Simulation summary

formula	symmetry	system	theory	remark	theoretical smallest direct gap [eV]
CuAu-ordered Ga$_{0.5}$Al$_{0.5}$As	-	-	PBE0	-	2.474
Na$_2$PtH$_4$	No. 139	-	LDA	-	1.962
GeSi2O6	C222	+1.6% biaxial strain in the (010) plane	PBEsol+D3(BJ)	-	4.247
antifluorite potassium hexachloroplatinate(IV)	-	-	GW (G0W0 from PBE)	-	4.010
Hf$_2$ZrGeO$_8$	No. 115	pressurized to 1.5 GPa	r2SCANh	-	2.226
ScGaO$_3$	No. 155	constrained to the ScInO$_3$ lattice	LDA	-	2.762
Sc$_2$CCl$_2$	No. 164	constrained to the Ti$_2$CCl$_2$ lattice	rVV10	-	0.780
Zn$_2$Cd$_3$Sn$_3$O$_8$	No. 5	-	HSE06@PBE	-	1.651
magnesium metaphosphate	No. 15	-	GGA-PBEsol	-	5.691
PbCdTe$_2$	No. 166	-	HSE	doubtful: the gap is so narrow that the bands may be crossed or inverted	1.351
PtPdSe2S2	-	sheet, +0.5% uniaxial strain along a shortest lattice vector	PBEsol+SOC	-	1.351
LuScO$_2$Br$_2$	No. 99	biaxially strained by -2.4% in the (001) plane	PBE+D3(BJ)	-	3.951
magnesite (magnesium carbonate)	-	-	LDA	-	5.496
potassium selenide	No. 194	constrained to the K$_2$S lattice	GGA-PBEsol	-	2.121
ordered CsBr$_{0.5}$I$_{0.5}$	No. 123	-	HSE06@PBE	-	4.637
barium aluminum tantalate	No. 123	-	GGA-PBEsol	-	1.309